r²SCAN gives a Zn atom (bonded to 5 O; 2.40 Å from the defect) at an O vacancy holding two H (charge +2; as one H on metal and a hydroxyl; the missing O was bonded to 4 In and 1 Zn; nearest metals Zn at 2.0 Å, In at 2.3 Å, In at 2.6 Å, In at 2.7 Å and In at 2.8 Å) in amorphous indium zinc oxide with an atomic In:Zn ratio of 5:1 (remark: not checked against measurements; a learned potential made the glass; without the cell's charged background, about 0.2 eV higher per unit of positive charge; with the core hole its sign may differ) a Zn 1s binding energy shift without final-state effects, relative to the Zn average in the defect-free film of -0.15 eV and an initial-state ΔBE(Zn 1s) vs. the same atom without the defect of -0.04 eV. rev-vdW-DF2 predicts that Ru(10-15) bearing a Cp adlayer (lateral cell area: 1.35 nm²) (remark: lies above a mixture of thinner and denser layers in rev-vdW-DF2) has a surface work function at 3.7 adsorbates/nm² of 3.64 eV and an average Bader charge per adsorbate at a coverage of 3.7 nm⁻² of -0.51 e. HSE06 on r²SCAN geometries predicts that F-doped SnO2 (P42/mnm, 2.08% of O sites substituted, 1.1×10²¹ cm⁻³) (regularly spaced neutral dopants, constrained to the pristine r2SCAN cell, no SO coupling) (remark: this method missed its lab check) has a Fermi level position above the VBM of 3.999 eV, a doping-induced increase in optical bandgap of 1.364 eV, an optical effective mass of electrons m*_opt of 0.382 m0 and a Drude plasma frequency of 2.04 eV. HSE06 + Boltzmann transport with a constant mean free path gives LaNiP in P6_3/mmc (DFT-r2SCAN optimised crystal structure) (remark: the same calculation in r2SCAN missed its lab check; so anisotropic that a polycrystal's value can lie far from the mean) an ordinary R_H (B ∥ a, B → 0, 295 K) of -6.91 ×10⁻¹⁰ m³/C, a 295 K low-field ordinary Hall coefficient (B along c, electrons negative, holes positive) of 1.58 ×10⁻¹⁰ m³/C and an orientationally averaged weak-field ordinary Hall coefficient at 295 K of -4.08 ×10⁻¹⁰ m³/C.